First-principles data

Calculations on a pair made of substitutional C on the Al site and substitutional Ga on the Al site (CAl–GaAl) in α-Al2O3 in R-3c, no. 167 (charge +2, spin 1/2, about C1 symmetry, nucleus: Al with 6 O at 1.83 to 1.97 Å, 1.86 Å from the atom with the most spin) with PBEsol on HSE06 geometries yield a ²⁷Al CQ of -2.79 MHz and a ∫(ρ↑ − ρ↓) dV over the atom's Voronoi cell of -0.004 electrons.
Calculations on Ca on Al's site next to Li on Al's site in wurtzite AlN in P63mc (charge -2, spin 1/2, about Cs symmetry, nucleus: Al with 4 N at 1.83 to 1.90 Å, 1.83 Å from the atom with the most spin, mean of 2 alike) with HSE06 hybrid DFT yield a ²⁷Al CQ of -4.36 MHz, a η of 0.86, a ∫(ρ↑ − ρ↓) dV over the atom's Voronoi cell of 0.000 electrons, a s contribution to the site's PAW-sphere spin magnetisation of -0.003 electrons, a p-orbital spin population in the atom's PAW sphere of -0.006 electrons and a d-orbital spin population in the atom's PAW sphere of 0.005 electrons.